Formula  Case  Functional  Remark  Result
reaction Ir(EtCp)(cod)* → Ir(cod)* + (EtCp)* on Ir(111) precovered with 3.7 NH per nm²  1.61 nm² cell, cod: 1,5-cyclooctadiene  r2SCAN+rVV10//rev-vdW-DF2  the same calculation in rev-vdW-DF2 missed its lab check on clean surfaces' barriers; the search may have missed a lower arrangement of the layer; the saddle is mainly another motion than the bond's breaking  forward activation barrier from the adsorbed reactant 1.36 eV
CH₃CNC(ads) → CH₂CNC(ads) + H(ads) on the Rh(111) surface  -  rev-vdW-DF2  this method missed its lab check  forward activation barrier from the adsorbed reactant 0.57 eV
AlH₃Cl* → AlH₃* + Cl* on Al/Ir-terminated IrAl(110)  -  rev-vdW-DF2  this method missed its lab check; a bond is so stretched that an adsorbate may be little more than its pieces  forward activation barrier from the adsorbed reactant 0.72 eV
CH₃OH(ads) → CH₃O(ads) + H(ads) on the Mo(111) surface  -  RPBE//rev-vdW-DF2  -  forward activation barrier from the adsorbed reactant 0.54 eV; transition-state energy referenced to the vapor-phase reactant 0.15 eV
reaction Ru(dmbd)* → Ru* + dmbd* on Ru(0001)  dmbd: 2,3-dimethylbutadiene  optB88-vdW//rev-vdW-DF2  the same calculation in rev-vdW-DF2 missed its lab check; DFT didn't follow the whole path  forward activation barrier from the adsorbed reactant 0.87 eV
WO₂Cl₂(a) → WO₂Cl(a) + Cl(a) on the Si-terminated (112) face of the tetragonal polymorph of WSi₂  -  r2SCAN+rVV10//rev-vdW-DF2  the same calculation in rev-vdW-DF2 missed its lab check; it probably has a faster way to split  forward activation barrier from the adsorbed reactant 0.78 eV; transition-state energy referenced to the vapor-phase reactant -2.54 eV
dissociation of adsorbed BHOC(CF₃)(CHC(CF₃)(O)) into adsorbed BOC(CF₃)(CHC(CF₃)(O)) and an adsorbed H atom on the (111) surface of Cu  -  rev-vdW-DF2  this method missed its lab check  forward activation barrier from the adsorbed reactant 0.54 eV
reaction MoH2(Cp)* → MoH(Cp)* + H* on Mo/N-terminated β-Mo2N(001)  -  rev-vdW-DF2  this method missed its lab check  forward activation barrier from the adsorbed reactant 0.38 eV
reaction Ti(C6H6)2* → Ti(cyclo[CCHCHCHCHCH])(C6H6)* + H* on Si-terminated C54-TiSi2(111)  -  r2SCAN+rVV10//rev-vdW-DF2  the same calculation in rev-vdW-DF2 missed its lab check  forward activation barrier from the adsorbed reactant 0.61 eV; transition-state energy referenced to the vapor-phase reactant -0.55 eV
elementary step Ta(CH₃)₃Cl₂* + * → Ta(CH₃)₃Cl* + Cl* on Al₃Ta(110) with Al termination  -  rev-vdW-DF2  this method missed its lab check; an adsorbed state has a lower form, perhaps behind a barrier  forward activation barrier from the adsorbed reactant 0.26 eV
CH₃CH₂CH₃(ads) → CH₃CH₂CH₂(ads) + H(ads) on the Ni(111) surface  -  r2SCAN+rVV10//rev-vdW-DF2  the same calculation in rev-vdW-DF2 missed its lab check  forward activation barrier from the adsorbed reactant 0.83 eV; transition-state energy referenced to the vapor-phase reactant 0.39 eV
elementary step CH₂C(CH)O* + * → CH₂CCH* + O* on NiSi₂(111) with Si termination  -  optB88-vdW//rev-vdW-DF2  the same calculation in rev-vdW-DF2 missed its lab check  forward activation barrier from the adsorbed reactant 1.12 eV